crystal  symmetry  method  work function [eV]
ZrMnSi₂(100) slab  Immm, orthorhombic  DFT-r2SCAN  4.1
C14 Laves phase ZrTc₂(0001) slab  -  DFT-r2SCAN  3.0